Relaxed structures from a DFT study of these cases:
- a 2-atom Ru cluster on bare monoclinic WO3(001)
- a single Ru adatom on bare monoclinic WO3(001)
- a 3-atom Ru cluster on bare monoclinic WO3(001)
- a 4-atom Ru cluster on bare monoclinic WO3(001)
- a 5-atom Ru cluster on bare monoclinic WO3(001)
- a 6-atom Ru cluster on bare monoclinic WO3(001)

They can include metastable forms and reference structures, such as a clean host or a free molecule. Learned potentials proposed many of the starting structures, and made any amorphous part.

A slab (O96RuW32, net moment 3.9 μB), relaxed in r2SCAN+rVV10 with the first 64 atoms held:
129
Lattice="10.4162 0 0 -0.0416 10.4161 0 0 0 34.3" pbc="T T F"
O 4.424 1.112 2
O 9.318 1.441 2.007
O 9.612 6.32 2
O 4.089 6.649 2.007
W 4.149 1.048 3.661
W 9.276 1.123 3.662
O 8.126 4.812 3.746
O 2.88 4.854 3.699
W 4.048 6.331 3.662
W 9.336 6.256 3.661
O 2.897 10.02 3.746
O 8.067 10.062 3.699
O 2.665 2.281 3.782
O 5.56 5.126 3.781
O 7.852 7.489 3.782
O 0.332 10.335 3.781
O 7.857 2.3 4.171
O 0.109 2.528 4.24
O 5.28 2.56 4.194
O 0.368 5.108 4.168
O 2.628 7.508 4.171
O 5.297 7.736 4.24
O 0.051 7.768 4.194
O 5.555 10.316 4.168
W 1.564 3.659 4.407
W 6.673 3.763 4.408
W 6.751 8.867 4.407
W 1.444 8.971 4.408
O 9.296 0.739 5.964
O 3.805 1.02 5.976
O 4.067 5.947 5.964
O 8.992 6.228 5.976
O 1.916 3.687 6.095
O 6.723 4.072 6.104
O 7.103 8.895 6.095
O 1.494 9.28 6.104
W 4.214 0.994 7.665
W 9.344 1.102 7.664
O 0.459 2.131 7.727
O 5.624 2.179 7.666
O 8.207 2.538 7.728
O 0.05 4.708 7.725
W 9.402 6.202 7.665
W 4.115 6.31 7.664
O 5.646 7.339 7.727
O 0.395 7.387 7.666
O 2.978 7.746 7.728
O 5.237 9.916 7.725
O 3.039 2.491 8.233
O 5.211 4.751 8.222
O 2.626 5.152 8.223
O 8.226 7.699 8.233
O -0.018 9.959 8.222
O 7.813 10.36 8.223
W 1.601 3.622 8.293
W 6.707 3.694 8.293
O 7.883 5.107 8.284
W 6.788 8.83 8.293
W 1.478 8.902 8.293
O 2.654 10.315 8.284
O 4.554 1.029 9.857
O 9.432 1.367 9.868
O 9.741 6.237 9.857
O 4.203 6.575 9.868
O 6.738 3.244 9.983
O 1.195 3.596 9.987
O 1.507 8.43 9.969
O 6.396 8.801 9.992
W 9.49 0.891 11.541
W 4.123 0.97 11.544
W 4.245 6.112 11.546
W 9.331 6.19 11.549
O 3.099 9.854 11.549
O 0.538 10.286 11.549
O 2.728 2.14 11.578
O 3.071 4.716 11.552
O 8.327 4.666 11.588
O 5.758 5.088 11.595
O 7.919 7.344 11.627
O 8.247 9.927 11.556
O 7.981 2.091 12.134
O 5.304 2.486 12.14
W 6.823 3.489 12.143
O 0.492 5.129 12.126
O 2.757 7.289 12.134
O 0.068 7.693 12.133
O 5.676 10.337 12.138
O 0.143 2.428 12.183
W 1.532 3.622 12.176
O 5.332 7.647 12.183
W 1.596 8.697 12.158
W 6.718 8.834 12.195
O 9.544 0.447 13.664
O 3.704 0.879 13.671
O 4.274 5.734 13.728
O 9.002 6.118 13.758
O 1.648 9.127 13.839
O 1.97 3.598 13.858
O 6.894 3.949 13.851
O 7.136 8.783 13.896
O 5.514 2.258 15.221
W 9.517 0.877 15.338
W 4.161 0.992 15.34
O 8.255 2.26 15.364
W 4.223 6.072 15.421
W 9.386 6.166 15.441
O 0.418 2.163 15.606
O 0.31 7.423 15.554
O 2.982 7.451 15.566
O 5.466 10.093 15.617
O 0.249 4.83 15.7
O 5.557 7.391 15.728
W 6.862 3.505 15.926
O 3.037 2.265 16.102
O 5.484 4.792 16.087
O 2.909 4.943 16.114
W 1.651 8.735 16.148
O 0.254 10.034 16.073
O 2.948 10.099 16.097
O 8.116 10.204 16.108
W 1.603 3.553 16.201
O 8.138 4.849 16.157
O 8.19 7.47 16.161
W 6.794 8.747 16.161
O 6.766 2.66 17.486
Ru 6.54 0.601 17.587
O 1.641 8.372 17.797
O 1.317 3.514 17.862
O 6.477 8.865 17.89

A slab (O96RuW32, net moment 2 μB), relaxed in r2SCAN+rVV10 with the first 64 atoms held:
129
Lattice="10.4162 0 0 -0.0416 10.4161 0 0 0 34.3" pbc="T T F"
O 4.424 1.112 2
O 9.318 1.441 2.007
O 9.612 6.32 2
O 4.089 6.649 2.007
W 4.149 1.048 3.661
W 9.276 1.123 3.662
O 8.126 4.812 3.746
O 2.88 4.854 3.699
W 4.048 6.331 3.662
W 9.336 6.256 3.661
O 2.897 10.02 3.746
O 8.067 10.062 3.699
O 2.665 2.281 3.782
O 5.56 5.126 3.781
O 7.852 7.489 3.782
O 0.332 10.335 3.781
O 7.857 2.3 4.171
O 0.109 2.528 4.24
O 5.28 2.56 4.194
O 0.368 5.108 4.168
O 2.628 7.508 4.171
O 5.297 7.736 4.24
O 0.051 7.768 4.194
O 5.555 10.316 4.168
W 1.564 3.659 4.407
W 6.673 3.763 4.408
W 6.751 8.867 4.407
W 1.444 8.971 4.408
O 9.296 0.739 5.964
O 3.805 1.02 5.976
O 4.067 5.947 5.964
O 8.992 6.228 5.976
O 1.916 3.687 6.095
O 6.723 4.072 6.104
O 7.103 8.895 6.095
O 1.494 9.28 6.104
W 4.214 0.994 7.665
W 9.344 1.102 7.664
O 0.459 2.131 7.727
O 5.624 2.179 7.666
O 8.207 2.538 7.728
O 0.05 4.708 7.725
W 9.402 6.202 7.665
W 4.115 6.31 7.664
O 5.646 7.339 7.727
O 0.395 7.387 7.666
O 2.978 7.746 7.728
O 5.237 9.916 7.725
O 3.039 2.491 8.233
O 5.211 4.751 8.222
O 2.626 5.152 8.223
O 8.226 7.699 8.233
O -0.018 9.959 8.222
O 7.813 10.36 8.223
W 1.601 3.622 8.293
W 6.707 3.694 8.293
O 7.883 5.107 8.284
W 6.788 8.83 8.293
W 1.478 8.902 8.293
O 2.654 10.315 8.284
O 4.554 1.029 9.857
O 9.432 1.367 9.868
O 9.741 6.237 9.857
O 4.203 6.575 9.868
O 6.722 3.264 9.98
O 1.226 3.55 9.988
O 1.507 8.474 9.981
O 6.429 8.758 9.998
O 3.11 4.695 11.54
W 9.466 0.933 11.554
W 4.191 0.96 11.554
O 8.333 4.656 11.577
W 4.229 6.124 11.551
W 9.384 6.147 11.565
O 3.11 9.88 11.622
O 8.293 9.914 11.568
O 2.754 2.121 11.677
O 5.774 5.113 11.664
O 0.532 10.315 11.655
O 7.962 7.333 11.781
O 0.581 5.13 11.999
O 5.735 10.365 11.965
O 7.975 2.095 12.095
O 2.762 7.304 12.104
O 0.091 7.688 12.13
O 0.137 2.457 12.188
O 5.307 2.504 12.159
W 6.82 3.525 12.201
W 1.574 3.588 12.183
O 5.336 7.669 12.181
W 1.587 8.725 12.186
W 6.739 8.825 12.159
O 4.191 5.755 13.723
O 9.292 5.845 13.699
O 9.436 0.62 13.768
O 4.022 0.793 13.77
O 1.955 3.607 13.882
O 6.947 3.876 13.91
O 6.967 9.046 13.88
O 1.633 9.069 13.891
O 7.816 7.209 15.313
W 4.185 6.119 15.41
W 9.511 6.07 15.412
W 4.218 0.881 15.483
W 9.477 0.904 15.467
O 5.235 7.651 15.541
O 0.26 2.323 15.65
O 5.395 2.392 15.63
O 2.693 7.223 15.678
O 0.058 7.592 15.697
O 8.08 2.131 15.843
O 0.498 4.969 15.778
W 6.808 8.724 16.034
O 5.617 10.24 16.031
O 2.892 2.025 16.122
O 3.137 4.715 16.133
O 5.688 5.13 16.088
O 3.073 9.878 16.052
O 8.262 9.9 16.074
O 0.381 10.204 16.11
W 1.687 3.488 16.241
W 6.779 3.502 16.209
W 1.595 8.723 16.204
O 8.293 4.86 16.328
Ru 7.539 6.623 17.168
O 6.712 8.344 17.816
O 6.659 3.297 17.883
O 1.403 3.482 17.903
O 1.582 8.465 17.872

A slab (O96RuW32, net moment 4 μB), relaxed in r2SCAN+rVV10 with the first 64 atoms held:
129
Lattice="10.4162 0 0 -0.0416 10.4161 0 0 0 34.3" pbc="T T F"
O 4.424 1.112 2
O 9.318 1.441 2.007
O 9.612 6.32 2
O 4.089 6.649 2.007
W 4.149 1.048 3.661
W 9.276 1.123 3.662
O 8.126 4.812 3.746
O 2.88 4.854 3.699
W 4.048 6.331 3.662
W 9.336 6.256 3.661
O 2.897 10.02 3.746
O 8.067 10.062 3.699
O 2.665 2.281 3.782
O 5.56 5.126 3.781
O 7.852 7.489 3.782
O 0.332 10.335 3.781
O 7.857 2.3 4.171
O 0.109 2.528 4.24
O 5.28 2.56 4.194
O 0.368 5.108 4.168
O 2.628 7.508 4.171
O 5.297 7.736 4.24
O 0.051 7.768 4.194
O 5.555 10.316 4.168
W 1.564 3.659 4.407
W 6.673 3.763 4.408
W 6.751 8.867 4.407
W 1.444 8.971 4.408
O 9.296 0.739 5.964
O 3.805 1.02 5.976
O 4.067 5.947 5.964
O 8.992 6.228 5.976
O 1.916 3.687 6.095
O 6.723 4.072 6.104
O 7.103 8.895 6.095
O 1.494 9.28 6.104
W 4.214 0.994 7.665
W 9.344 1.102 7.664
O 0.459 2.131 7.727
O 5.624 2.179 7.666
O 8.207 2.538 7.728
O 0.05 4.708 7.725
W 9.402 6.202 7.665
W 4.115 6.31 7.664
O 5.646 7.339 7.727
O 0.395 7.387 7.666
O 2.978 7.746 7.728
O 5.237 9.916 7.725
O 3.039 2.491 8.233
O 5.211 4.751 8.222
O 2.626 5.152 8.223
O 8.226 7.699 8.233
O -0.018 9.959 8.222
O 7.813 10.36 8.223
W 1.601 3.622 8.293
W 6.707 3.694 8.293
O 7.883 5.107 8.284
W 6.788 8.83 8.293
W 1.478 8.902 8.293
O 2.654 10.315 8.284
O 4.554 1.029 9.857
O 9.432 1.367 9.868
O 9.741 6.237 9.857
O 4.203 6.575 9.868
O 6.736 3.253 9.978
O 1.199 3.589 9.991
O 1.505 8.463 9.979
O 6.377 8.798 9.985
W 9.454 0.908 11.549
W 4.146 0.982 11.548
O 3.053 4.728 11.532
W 4.229 6.124 11.547
W 9.327 6.199 11.546
O 8.238 9.929 11.525
O 2.733 2.146 11.607
O 8.314 4.679 11.606
O 5.741 5.088 11.622
O 7.911 7.354 11.586
O 3.084 9.881 11.607
O 0.513 10.294 11.628
O 7.983 2.099 12.115
O 5.298 2.486 12.127
O 0.479 5.126 12.118
O 2.745 7.304 12.124
O 0.067 7.696 12.133
O 5.676 10.34 12.117
O 0.146 2.432 12.204
W 6.813 3.511 12.179
W 1.531 3.623 12.166
O 5.315 7.648 12.181
W 1.585 8.721 12.193
W 6.715 8.825 12.172
O 9.404 0.475 13.707
O 3.818 0.909 13.724
O 4.222 5.731 13.73
O 8.972 6.164 13.726
O 1.998 3.65 13.854
O 6.87 3.882 13.878
O 7.142 8.79 13.857
O 1.646 9.095 13.896
O 0.49 2.116 15.317
W 4.208 0.929 15.404
W 9.436 0.862 15.393
W 4.267 6.041 15.426
W 9.317 6.17 15.414
O 5.63 2.099 15.573
O 0.17 4.775 15.633
O 5.642 7.27 15.649
O 0.363 7.353 15.592
O 5.34 9.926 15.639
O 8.315 2.305 15.668
O 3.065 7.488 15.69
O 8.014 10.192 16.047
O 3.077 2.296 16.075
W 1.568 3.593 16.051
O 5.388 4.71 16.097
O 2.826 4.976 16.112
O 8.067 4.951 16.12
O 8.247 7.524 16.112
W 6.859 3.488 16.18
W 1.647 8.623 16.186
W 6.773 8.744 16.183
O 0.202 10 16.176
O 2.832 10.175 16.226
Ru 1.301 1.204 17.255
O 6.854 3.16 17.835
O 1.192 3.374 17.756
O 6.488 8.757 17.846
O 1.604 8.331 17.853

A slab (O96RuW32, net moment 2.8 μB), relaxed in r2SCAN+rVV10 with the first 64 atoms held:
129
Lattice="10.4162 0 0 -0.0416 10.4161 0 0 0 34.3" pbc="T T F"
O 4.424 1.112 2
O 9.318 1.441 2.007
O 9.612 6.32 2
O 4.089 6.649 2.007
W 4.149 1.048 3.661
W 9.276 1.123 3.662
O 8.126 4.812 3.746
O 2.88 4.854 3.699
W 4.048 6.331 3.662
W 9.336 6.256 3.661
O 2.897 10.02 3.746
O 8.067 10.062 3.699
O 2.665 2.281 3.782
O 5.56 5.126 3.781
O 7.852 7.489 3.782
O 0.332 10.335 3.781
O 7.857 2.3 4.171
O 0.109 2.528 4.24
O 5.28 2.56 4.194
O 0.368 5.108 4.168
O 2.628 7.508 4.171
O 5.297 7.736 4.24
O 0.051 7.768 4.194
O 5.555 10.316 4.168
W 1.564 3.659 4.407
W 6.673 3.763 4.408
W 6.751 8.867 4.407
W 1.444 8.971 4.408
O 9.296 0.739 5.964
O 3.805 1.02 5.976
O 4.067 5.947 5.964
O 8.992 6.228 5.976
O 1.916 3.687 6.095
O 6.723 4.072 6.104
O 7.103 8.895 6.095
O 1.494 9.28 6.104
W 4.214 0.994 7.665
W 9.344 1.102 7.664
O 0.459 2.131 7.727
O 5.624 2.179 7.666
O 8.207 2.538 7.728
O 0.05 4.708 7.725
W 9.402 6.202 7.665
W 4.115 6.31 7.664
O 5.646 7.339 7.727
O 0.395 7.387 7.666
O 2.978 7.746 7.728
O 5.237 9.916 7.725
O 3.039 2.491 8.233
O 5.211 4.751 8.222
O 2.626 5.152 8.223
O 8.226 7.699 8.233
O -0.018 9.959 8.222
O 7.813 10.36 8.223
W 1.601 3.622 8.293
W 6.707 3.694 8.293
O 7.883 5.107 8.284
W 6.788 8.83 8.293
W 1.478 8.902 8.293
O 2.654 10.315 8.284
O 4.554 1.029 9.857
O 9.432 1.367 9.868
O 9.741 6.237 9.857
O 4.203 6.575 9.868
O 6.745 3.254 9.988
O 1.206 3.597 9.99
O 1.514 8.438 9.972
O 6.407 8.802 9.997
W 4.168 0.994 11.551
W 9.489 0.952 11.551
O 2.732 2.146 11.599
O 3.046 4.741 11.592
O 8.299 4.689 11.629
O 5.708 5.053 11.62
W 4.241 6.173 11.555
W 9.375 6.214 11.555
O 7.921 7.346 11.647
O 3.072 9.881 11.584
O 8.223 9.949 11.602
O 0.488 10.252 11.572
O 7.977 2.102 12.138
O 5.321 2.466 12.135
W 6.837 3.537 12.144
O 0.449 5.09 12.133
O 2.75 7.298 12.136
O 0.084 7.674 12.123
O 0.156 2.413 12.174
W 1.583 3.63 12.182
O 5.343 7.633 12.173
W 1.61 8.748 12.165
W 6.768 8.837 12.198
O 5.633 10.295 12.156
O 9.541 0.464 13.694
O 3.68 0.901 13.695
O 4.26 5.75 13.762
O 9.01 6.139 13.798
O 1.959 3.603 13.885
O 6.882 3.948 13.882
O 7.138 8.776 13.92
O 1.632 9.126 13.866
O 5.552 2.215 15.227
W 4.166 1.003 15.347
W 9.518 0.892 15.359
O 8.301 2.311 15.383
W 4.217 6.086 15.447
W 9.392 6.178 15.473
O 0.457 2.128 15.646
O 0.346 7.389 15.603
O 3.016 7.502 15.58
O 5.43 10.042 15.561
O 0.212 4.795 15.717
O 5.587 7.351 15.766
W 6.868 3.526 15.918
O 3.08 2.322 16.099
O 5.444 4.758 16.091
O 2.869 4.994 16.141
W 6.789 8.766 16.137
O 0.223 10.006 16.094
O 2.924 10.147 16.137
O 8.085 10.246 16.111
W 1.611 3.561 16.201
O 8.102 4.892 16.198
O 8.217 7.515 16.167
W 1.658 8.76 16.16
O 6.757 2.658 17.47
Ru 6.498 0.605 17.56
O 1.659 8.389 17.809
O 1.331 3.509 17.865
O 6.455 8.887 17.87

A slab (O96RuW32, net moment 1.2 μB), relaxed in PBEsol with the first 64 atoms held:
129
Lattice="10.4162 0 0 -0.0416 10.4161 0 0 0 34.3" pbc="T T F"
O 4.424 1.112 2
O 9.318 1.441 2.007
O 9.612 6.32 2
O 4.089 6.649 2.007
W 4.149 1.048 3.661
W 9.276 1.123 3.662
O 8.126 4.812 3.746
O 2.88 4.854 3.699
W 4.048 6.331 3.662
W 9.336 6.256 3.661
O 2.897 10.02 3.746
O 8.067 10.062 3.699
O 2.665 2.281 3.782
O 5.56 5.126 3.781
O 7.852 7.489 3.782
O 0.332 10.335 3.781
O 7.857 2.3 4.171
O 0.109 2.528 4.24
O 5.28 2.56 4.194
O 0.368 5.108 4.168
O 2.628 7.508 4.171
O 5.297 7.736 4.24
O 0.051 7.768 4.194
O 5.555 10.316 4.168
W 1.564 3.659 4.407
W 6.673 3.763 4.408
W 6.751 8.867 4.407
W 1.444 8.971 4.408
O 9.296 0.739 5.964
O 3.805 1.02 5.976
O 4.067 5.947 5.964
O 8.992 6.228 5.976
O 1.916 3.687 6.095
O 6.723 4.072 6.104
O 7.103 8.895 6.095
O 1.494 9.28 6.104
W 4.214 0.994 7.665
W 9.344 1.102 7.664
O 0.459 2.131 7.727
O 5.624 2.179 7.666
O 8.207 2.538 7.728
O 0.05 4.708 7.725
W 9.402 6.202 7.665
W 4.115 6.31 7.664
O 5.646 7.339 7.727
O 0.395 7.387 7.666
O 2.978 7.746 7.728
O 5.237 9.916 7.725
O 3.039 2.491 8.233
O 5.211 4.751 8.222
O 2.626 5.152 8.223
O 8.226 7.699 8.233
O -0.018 9.959 8.222
O 7.813 10.36 8.223
W 1.601 3.622 8.293
W 6.707 3.694 8.293
O 7.883 5.107 8.284
W 6.788 8.83 8.293
W 1.478 8.902 8.293
O 2.654 10.315 8.284
O 4.554 1.029 9.857
O 9.432 1.367 9.868
O 9.741 6.237 9.857
O 4.203 6.575 9.868
O 6.74 3.278 10.007
O 1.238 3.596 10.005
O 1.511 8.463 9.985
O 6.449 8.795 10.017
W 4.204 0.986 11.564
W 9.472 0.996 11.569
O 2.755 2.157 11.648
O 8.288 4.716 11.642
O 3.05 4.761 11.645
W 4.217 6.218 11.571
W 9.422 6.205 11.57
O 3.06 9.904 11.607
O 0.475 10.261 11.612
O 5.691 5.059 11.661
O 7.948 7.363 11.734
O 8.224 9.964 11.656
O 7.985 2.128 12.119
O 5.338 2.455 12.139
W 6.823 3.579 12.115
O 0.452 5.082 12.121
O 2.758 7.327 12.117
O 0.101 7.67 12.117
O 5.637 10.284 12.126
O 0.166 2.422 12.164
W 1.619 3.613 12.199
O 5.358 7.641 12.171
W 1.595 8.792 12.172
W 6.8 8.828 12.212
O 9.554 0.514 13.711
O 3.725 0.876 13.71
O 4.267 5.826 13.803
O 9.066 6.129 13.828
O 1.936 3.591 13.92
O 6.889 3.957 13.887
O 1.622 9.095 13.893
O 7.075 8.835 13.986
O 5.458 2.338 15.186
O 8.298 2.337 15.343
W 9.53 0.942 15.383
W 4.134 1.051 15.383
W 4.221 6.113 15.501
W 9.396 6.15 15.519
O 0.328 7.391 15.723
O 2.984 7.49 15.68
O 0.448 2.16 15.756
W 6.847 3.533 15.845
O 0.239 4.804 15.761
O 5.546 7.455 15.835
O 5.494 10.241 15.821
O 5.489 4.85 16.143
W 6.833 8.766 16.129
O 0.223 10.024 16.091
O 2.926 10.143 16.108
O 3.05 2.315 16.197
O 8.117 4.896 16.222
O 2.902 4.976 16.166
O 8.207 7.523 16.182
W 1.636 8.772 16.213
O 8.113 10.314 16.215
W 1.617 3.584 16.28
O 6.72 2.496 17.338
Ru 6.602 0.556 17.479
O 1.651 8.493 17.887
O 6.559 8.976 17.903
O 1.346 3.584 17.953

A slab (O96RuW32, net moment 3.1 μB), relaxed in rev-vdW-DF2 with the first 64 atoms held:
129
Lattice="10.4162 0 0 -0.0416 10.4161 0 0 0 34.3" pbc="T T F"
O 4.424 1.112 2
O 9.318 1.441 2.007
O 9.612 6.32 2
O 4.089 6.649 2.007
W 4.149 1.048 3.661
W 9.276 1.123 3.662
O 8.126 4.812 3.746
O 2.88 4.854 3.699
W 4.048 6.331 3.662
W 9.336 6.256 3.661
O 2.897 10.02 3.746
O 8.067 10.062 3.699
O 2.665 2.281 3.782
O 5.56 5.126 3.781
O 7.852 7.489 3.782
O 0.332 10.335 3.781
O 7.857 2.3 4.171
O 0.109 2.528 4.24
O 5.28 2.56 4.194
O 0.368 5.108 4.168
O 2.628 7.508 4.171
O 5.297 7.736 4.24
O 0.051 7.768 4.194
O 5.555 10.316 4.168
W 1.564 3.659 4.407
W 6.673 3.763 4.408
W 6.751 8.867 4.407
W 1.444 8.971 4.408
O 9.296 0.739 5.964
O 3.805 1.02 5.976
O 4.067 5.947 5.964
O 8.992 6.228 5.976
O 1.916 3.687 6.095
O 6.723 4.072 6.104
O 7.103 8.895 6.095
O 1.494 9.28 6.104
W 4.214 0.994 7.665
W 9.344 1.102 7.664
O 0.459 2.131 7.727
O 5.624 2.179 7.666
O 8.207 2.538 7.728
O 0.05 4.708 7.725
W 9.402 6.202 7.665
W 4.115 6.31 7.664
O 5.646 7.339 7.727
O 0.395 7.387 7.666
O 2.978 7.746 7.728
O 5.237 9.916 7.725
O 3.039 2.491 8.233
O 5.211 4.751 8.222
O 2.626 5.152 8.223
O 8.226 7.699 8.233
O -0.018 9.959 8.222
O 7.813 10.36 8.223
W 1.601 3.622 8.293
W 6.707 3.694 8.293
O 7.883 5.107 8.284
W 6.788 8.83 8.293
W 1.478 8.902 8.293
O 2.654 10.315 8.284
O 4.554 1.029 9.857
O 9.432 1.367 9.868
O 9.741 6.237 9.857
O 4.203 6.575 9.868
O 6.741 3.258 10.006
O 1.211 3.593 10.007
O 1.51 8.439 9.988
O 6.416 8.797 10.014
W 4.195 0.978 11.568
W 9.479 0.969 11.569
O 2.714 2.109 11.636
O 3.078 4.711 11.614
W 4.228 6.19 11.572
W 9.404 6.201 11.572
O 3.102 9.85 11.611
O 8.253 9.918 11.634
O 0.513 10.279 11.602
O 8.329 4.661 11.654
O 5.732 5.079 11.656
O 7.902 7.311 11.696
O 0.059 7.696 12.145
O 7.953 2.076 12.158
O 0.133 2.433 12.208
O 5.299 2.484 12.162
W 1.607 3.61 12.212
W 6.831 3.556 12.162
O 0.482 5.108 12.151
O 2.723 7.27 12.158
O 5.317 7.655 12.205
W 1.603 8.767 12.192
W 6.79 8.817 12.235
O 5.665 10.311 12.175
O 9.556 0.449 13.734
O 3.679 0.868 13.738
O 4.278 5.745 13.815
O 9.021 6.116 13.848
O 1.977 3.595 13.929
O 6.892 3.955 13.926
O 1.628 9.122 13.911
O 7.129 8.768 13.984
O 5.591 2.18 15.224
W 9.541 0.888 15.407
W 4.176 0.991 15.395
O 8.363 2.34 15.423
W 4.223 6.082 15.509
W 9.412 6.143 15.531
O 3.062 7.534 15.618
O 0.534 2.071 15.702
O 0.398 7.335 15.663
O 5.426 10.023 15.686
O 0.2 4.731 15.767
W 6.871 3.509 15.941
O 5.631 7.313 15.877
O 3.147 2.351 16.178
O 5.423 4.707 16.156
O 2.847 5.026 16.22
O 8.272 7.534 16.234
W 1.66 8.748 16.232
W 6.822 8.743 16.208
O 0.195 9.955 16.178
O 2.897 10.174 16.202
O 8.07 10.282 16.175
W 1.638 3.541 16.279
O 8.087 4.902 16.27
O 6.757 2.574 17.495
Ru 6.542 0.578 17.644
O 1.691 8.359 17.892
O 1.338 3.484 17.953
O 6.529 8.902 17.974

A slab (O96Ru2W32, net moment 1.9 μB), relaxed in r2SCAN+rVV10 with the first 64 atoms held:
130
Lattice="10.4162 0 0 -0.0416 10.4161 0 0 0 34.3" pbc="T T F"
O 4.424 1.112 2
O 9.318 1.441 2.007
O 9.612 6.32 2
O 4.089 6.649 2.007
W 4.149 1.048 3.661
W 9.276 1.123 3.662
O 8.126 4.812 3.746
O 2.88 4.854 3.699
W 4.048 6.331 3.662
W 9.336 6.256 3.661
O 2.897 10.02 3.746
O 8.067 10.062 3.699
O 2.665 2.281 3.782
O 5.56 5.126 3.781
O 7.852 7.489 3.782
O 0.332 10.335 3.781
O 7.857 2.3 4.171
O 0.109 2.528 4.24
O 5.28 2.56 4.194
O 0.368 5.108 4.168
O 2.628 7.508 4.171
O 5.297 7.736 4.24
O 0.051 7.768 4.194
O 5.555 10.316 4.168
W 1.564 3.659 4.407
W 6.673 3.763 4.408
W 6.751 8.867 4.407
W 1.444 8.971 4.408
O 9.296 0.739 5.964
O 3.805 1.02 5.976
O 4.067 5.947 5.964
O 8.992 6.228 5.976
O 1.916 3.687 6.095
O 6.723 4.072 6.104
O 7.103 8.895 6.095
O 1.494 9.28 6.104
W 4.214 0.994 7.665
W 9.344 1.102 7.664
O 0.459 2.131 7.727
O 5.624 2.179 7.666
O 8.207 2.538 7.728
O 0.05 4.708 7.725
W 9.402 6.202 7.665
W 4.115 6.31 7.664
O 5.646 7.339 7.727
O 0.395 7.387 7.666
O 2.978 7.746 7.728
O 5.237 9.916 7.725
O 3.039 2.491 8.233
O 5.211 4.751 8.222
O 2.626 5.152 8.223
O 8.226 7.699 8.233
O -0.018 9.959 8.222
O 7.813 10.36 8.223
W 1.601 3.622 8.293
W 6.707 3.694 8.293
O 7.883 5.107 8.284
W 6.788 8.83 8.293
W 1.478 8.902 8.293
O 2.654 10.315 8.284
O 4.554 1.029 9.857
O 9.432 1.367 9.868
O 9.741 6.237 9.857
O 4.203 6.575 9.868
O 6.734 3.256 9.979
O 1.19 3.583 9.987
O 1.501 8.466 9.98
O 6.389 8.795 9.999
W 9.459 0.907 11.541
W 4.13 0.997 11.543
O 3.055 4.703 11.525
W 9.329 6.182 11.547
O 8.263 9.907 11.496
O 2.71 2.137 11.591
O 8.328 4.653 11.594
O 5.752 5.095 11.646
W 4.22 6.1 11.563
O 7.909 7.327 11.612
O 3.097 9.886 11.604
O 0.524 10.312 11.595
O 7.959 2.064 12.103
O 5.287 2.505 12.125
O 0.507 5.137 12.105
O 2.734 7.318 12.102
O 0.055 7.703 12.122
W 6.706 8.841 12.1
O 5.694 10.355 12.087
O 0.11 2.446 12.186
W 6.822 3.5 12.181
W 1.516 3.612 12.175
O 5.324 7.68 12.164
W 1.574 8.72 12.163
O 9.441 0.47 13.729
O 3.849 0.938 13.706
O 4.144 5.794 13.677
O 9.062 6.061 13.722
O 7.196 8.873 13.816
O 1.935 3.569 13.866
O 6.932 3.839 13.887
O 1.604 9.149 13.857
O 6.289 6.818 14.96
W 9.421 0.727 15.433
W 4.217 0.934 15.391
W 4.144 5.997 15.435
W 9.489 6.107 15.395
O 3.118 7.652 15.434
O 0.558 7.204 15.479
O 5.724 1.989 15.6
O 5.289 9.794 15.586
O 0.478 1.923 15.724
O 8.374 2.287 15.667
O 0.139 4.614 15.694
W 6.837 8.498 15.792
O 3.148 2.325 16.037
O 5.404 4.566 15.986
O 8.532 7.587 16.041
O 7.921 10.144 16.035
O 2.775 5.008 16.076
W 1.625 8.715 16.102
O 0.091 9.799 16.123
O 2.823 10.2 16.135
W 1.568 3.404 16.173
W 6.957 3.399 16.161
O 8.06 5.023 16.238
Ru 6.204 6.281 16.834
Ru 4.616 8.102 16.838
O 6.485 8.103 17.698
O 1.759 8.262 17.738
O 6.878 3.114 17.829
O 1.379 3.428 17.848
